| Formula | Space group | System | Method | Result |
|---|---|---|---|---|
| CeS2 | P4/nmm | (100) surface, 12.0 Å film | r2SCAN | surface energy 0.28 J/m² |
| Pt4S3Te5 | P3m1, #156 | selenium dopant on a tellurium site (SeTe) (site 2 of 5), 1/20 substitution | r2SCAN+D3(BJ) | density of states within about 0.4 eV of the Fermi level 0.329 states/eV per atom |
| Lu4S3O4 | Amm2, #38 | - | HSE06 | computed band gap 2.97 eV |
| BaSbAsO6 | P312, #149 | - | r2SCAN | lattice constant a 5.119 Å; lattice constant c 5.829 Å; density 5.399 g/cm³; mean distance to the nearest neighbour 1.961 Å; shortest distance between two atoms 1.852 Å |
| (111)-oriented L12 AgCu3 surface | - | slab thickness = 6.4 Å | PBEsol | work function 4.89 eV |
| (0001)-oriented Ag7Cu2 surface | R-3, #148 | slab thickness = 13.6 Å | r2SCAN | mean distance to the nearest neighbour 2.754 Å; distance between the film's outermost nuclei 11.28 Å; shortest distance between two atoms 2.749 Å |
| Fr3Cu3Sb2 | R-3m | - | N12 | volume 35.7 Å³ per atom |
| (100)-oriented CsRb2MgBr5 surface | Immm, #71 | slab thickness = 7.9 Å | HSE06 | ionization potential 5.85 eV |